Sc2Ni4AlSi3 [P-4m2] / DFT-r2SCAN / electrons per atom (filled shells, Sc 3d) 1.9 / band centre from the Fermi level (filled shells, Sc 3d) -2.20 eV / electrons per atom (filled shells, Ni 3d) 8.9 / band centre from the Fermi level (filled shells, Ni 3d) -2.47 eV / electrons per atom (filled shells, Al 3p) 2.4 / band centre from the Fermi level (filled shells, Al 3p) -4.06 eV
CaLaNi4Si2 [P-6m2] / DFT-r2SCAN / electrons per atom (filled shells, Si 3p) 3.3 / band centre from the Fermi level (filled shells, Si 3p) -3.53 eV
MgGaMoO4 [Imma] / r2SCAN+U / electrons per atom (filled shells, O 2p) 5.1 / band centre from the valence band top (filled shells, O 2p) -3.82 eV
C10H4ClNO2S2 [Pnma] / r2SCAN+rVV10 / electrons per atom (filled shells, N 2p) 3.3 / band centre from the valence band top (filled shells, N 2p) -4.03 eV / electrons per atom (filled shells, S 3p) 3.4 / band centre from the valence band top (filled shells, S 3p) -4.26 eV / electrons per atom (filled shells, Cl 3p) 5.6 / band centre from the valence band top (filled shells, Cl 3p) -0.80 eV
Zr5Sn3Ge [P63/mcm] / DFT-r2SCAN / electrons per atom (filled shells, Zr 4d) 3.1 / band centre from the Fermi level (filled shells, Zr 4d) -1.78 eV / electrons per atom (filled shells, Sn 5s) 1.3 / band centre from the Fermi level (filled shells, Sn 5s) -7.76 eV / electrons per atom (filled shells, Sn 5p) 3.0 / band centre from the Fermi level (filled shells, Sn 5p) -2.58 eV
C16H12Cl4CuN2O5 [P-1] / r2SCAN+rVV10 / electrons per atom (filled shells, C 2p) 2.6 / band centre from the valence band top (filled shells, C 2p) -5.44 eV / electrons per atom (filled shells, O 2p) 4.8 / band centre from the valence band top (filled shells, O 2p) -3.60 eV / electrons per atom (filled shells, Cl 3p) 5.0 / band centre from the valence band top (filled shells, Cl 3p) -2.97 eV
Ag2MnInSe4 [I-4] / r2SCAN+rVV10 / electrons per atom (filled shells, In 5p) 1.6 / electrons per atom (filled shells, Se 4p) 4.8 / band centre from the Fermi level (filled shells, Se 4p) -2.78 eV
Ba2InGa [P4/mmm] / DFT-r2SCAN / electrons per atom (filled shells, Ba 5p) 5.9 / band centre from the Fermi level (filled shells, Ba 5p) -14.08 eV / electrons per atom (filled shells, In 5s) 1.7 / band centre from the Fermi level (filled shells, In 5s) -4.98 eV / electrons per atom (filled shells, In 5p) 2.6 / band centre from the Fermi level (filled shells, In 5p) -1.07 eV
Ba4MgGe2N6 [Fddd] / DFT-r2SCAN / electrons per atom (filled shells, N 2p) 4.6 / band centre from the valence band top (filled shells, N 2p) -1.58 eV
Zr2Pd2Cu2InGa [P-4m2] / DFT-r2SCAN / electrons per atom (filled shells, Ga 4p) 2.6 / band centre from the Fermi level (filled shells, Ga 4p) -3.01 eV
La2Ru3RhSi4 [P-4m2] / DFT-r2SCAN / electrons per atom (filled shells, Rh 4d) 8.3 / band centre from the Fermi level (filled shells, Rh 4d) -3.29 eV / electrons per atom (filled shells, Si 3p) 2.7 / band centre from the Fermi level (filled shells, Si 3p) -3.48 eV
Cs2TlPaBr8 [P2/m] / r2SCAN+rVV10 / electrons per atom (filled shells, Pa 5f) 1.6 / band centre from the valence band top (filled shells, Pa 5f) -2.48 eV / electrons per atom (filled shells, Br 4p) 5.3 / band centre from the valence band top (filled shells, Br 4p) -2.27 eV